Calculated properties

formula & system & theory & remark & result \\
\hline
Ge (Fd-3m) with Ti on 3.12% of the Ge sites (1.4×10²¹ cm⁻³) & periodic array of neutral dopants, at the undoped r2SCAN lattice, no spin-orbit coupling, conduction band edge taken at L & r2SCAN & not checked against measurements & shift of the lowest VBM sublevel (doped − undoped) -0.293 eV; spectral weight of the lowest VBM-derived level 76 %; doping shift ΔE$_v$ of the second-lowest-energy component of the split VB edge 1.798 eV; VBM spectral weight (second split component from the bottom) 13 % \\
cassiterite (SnO$_2$) & C-on-O substitution, total magnetic moment 0 μB for q = 0 and 1 μB for q = -1 & DD-r2SCAN & one charge is never the lowest (negative U); a lower electronic state was found & trap level E$_t$ − E$_v$ (0/−) 2.58 eV; trap depth E$_c$ − E$_t$ (0/−) 1.41 eV \\